| compound | symmetry | functional | remark | E_f [eV per atom] | measured |
|---|---|---|---|---|---|
| AlGaCaSe₂S₂ | P2₁ | PBEsol | - | -1.1 | - |
| ordered Mg₂Zn₀.₅Hg₁.₅La | Amm2 | PBEsol | - | -0.4 | - |
| TiTa₂Nb₃ intermetallic | P4/mmm | HSE06 | - | 0.1 | - |
| silver bismuth fluoride AgBiF₄ | P4/mmm | PBEsol+D4 | - | -1.9 | - |
| ordered Ba₁.₅Sr₀.₅Pd₂Ag | C2 | GAM | - | -0.3 | - |
| In₂B₂AsBi₃ | C2 | r²SCAN+SOC | - | 0.4 | - |
| PbP2O6 | C2/m | PBEsol | - | -1.9 | - |
| Zr2P2O | C2/m | r2SCAN | - | -1.9 | - |
| Ge₅C₃ | P4̄m2 | PBEsol | - | 1.1 | - |
| Al₂GaB₂Sb₅ | Imm2 | LDA | doubtful: it includes the strain energy of another functional's geometry | 0.2 | - |
| lanthanum tantalum oxide La₅Ta₂O₁₂ | C2/m | r²SCAN+D3(BJ)-ATM | - | -3.6 | - |
| W2CuPd3 | Pmm2 | r²SCAN+SOC | - | 0.1 | - |
| MoRh₂Zn intermetallic | I4/mmm | PET-OMAD-S (machine-learned potential) | - | -0.2 | - |
| ordered Ba₀.₂₅Ca₀.₇₅Se | Pm3̄m | OFR2 | - | -2.1 | - |
| BiSbAlS4I | Cm | HSE06+D3(BJ) | - | -0.8 | - |
| CoRh₂In intermetallic | Fm3̄m | MACE-MPA-0 (machine-learned potential) | - | -0.1 | - |
| RbAgTiF6 | P312 | BEEF-vdW | - | -2.9 | - |
| ScAu₄Sn intermetallic | P6/mmm | r²SCAN+SOC | - | -0.4 | - |
| GePbSi₃C₄Sn | P1 | r2SCAN | - | 0.4 | - |
| Lu3Zr | Pm-3m | PBEsol | - | 0.1 | - |
| TiRh intermetallic | Cmcm | r2SCAN | - | -0.8 | TiRh (phase not stated): formation enthalpy -143 kJ/mol (calorimetry at 1400 K, high-temperature mixing calorimetry) |
| NiWSe4 | P2/c | LDA | doubtful: it includes the strain energy of another functional's geometry | -0.2 | - |
| NaLaTe2 | R-3m | RPA@r²SCAN | - | -1.6 | - |
| Zr₃Ga intermetallic | Pm3̄n | r2SCAN | - | -0.3 | - |
| Ti2CuAl9 | P-3m1 | HSE06 | - | -0.3 | - |
| silver mercury aluminum selenide AgHg₂AlSe₄ | I4̄2m | SOGGA | - | -0.3 | - |
| Ti2TaMoC4 | P2/m | PBEsol | - | -0.7 | - |
| V4In3 | P6/mmm | r2SCAN | not the ground state; doubtful | 0.4 | - |
| lithium calcium cadmium telluride Li₂CaCd₂Te₄ | C2/m | r²SCAN+SOC | doubtful: it includes the strain energy of another functional's geometry | -0.9 | - |
| Sb₂OSe₂ | C2/m | PBEsol+D3(BJ) | doubtful: it includes the strain energy of another functional's geometry | -0.6 | - |
| zinc vanadium fluoride ZnVF₆ | P312 | r2SCAN | - | -2.9 | - |
| strontium magnesium titanium nitride SrMgTi₂N₄ | P4mm | r2SCAN | - | -1.4 | - |